| compound | space group | case | theory | result |
|---|---|---|---|---|
| Y2IrAgC | P4/mmm | - | HSE | density of states within about 0.2 eV of the Fermi level 0.277 states/eV per atom; shear modulus (Hill average) 65.47 GPa; Young's modulus (Hill average) 166.7 GPa; elastic constant C11 215.0 GPa; elastic constant C12 35.02 GPa; elastic constant C13 55.71 GPa |
| 1T-TaTe2 | P-3m1 | - | rVV10 | density of states within about 0.2 eV of the Fermi level 0.652 states/eV per atom; mean Fermi velocity 4.724 10⁵ m/s |
| FeNi2Te4 | C2/m | - | GGA-PBEsol | density of states within about 0.2 eV of the Fermi level 0.815 states/eV per atom |
| RuNi7 | Fm-3m | - | HSE | density of states within about 0.2 eV of the Fermi level 0.428 states/eV per atom; spin polarisation near the Fermi level -60.49 %; largest spin moment on one atom 2.021 μB |
| SnInSeS | R3m | - | GGA-PBEsol | density of states within about 0.2 eV of the Fermi level 0.560 states/eV per atom; mean Fermi velocity 5.378 10⁵ m/s; shear modulus (Hill average) 10.99 GPa; Young's modulus (Hill average) 30.79 GPa; elastic constant C11 56.05 GPa; elastic constant C12 41.70 GPa |
| CaCoMnGe2 | I-4m2 | - | PBEsol+SOC | density of states within about 0.2 eV of the Fermi level 0.512 states/eV per atom; largest spin moment on one atom 2.414 μB; largest orbital moment on one atom, in size 0.018 μB |
| Hf2Ti2CN3 | Pmmm | with the lattice vectors of Hf2Zr2CN3 | AM05 | density of states within about 0.2 eV of the Fermi level 0.379 states/eV per atom |
| Ta3W2N5 | P-6m2 | - | LDA | density of states within about 0.2 eV of the Fermi level 0.366 states/eV per atom |
| Zr2Mo3Ir | R-3m | - | r²SCAN+rVV10 | density of states within about 0.2 eV of the Fermi level 0.713 states/eV per atom |
| PtCu | Pm-3m | - | PBEsol+SOC | density of states within about 0.2 eV of the Fermi level 1.159 states/eV per atom |
| NiAgCu2 | P2/m | - | BLYP | density of states within about 0.2 eV of the Fermi level 0.568 states/eV per atom; mean Fermi velocity 4.594 10⁵ m/s |
| FeCo4Pd | P3m1 | - | PBEsol+SOC | density of states within about 0.2 eV of the Fermi level 1.099 states/eV per atom; largest spin moment on one atom 2.424 μB; largest orbital moment on one atom, in size 0.097 μB |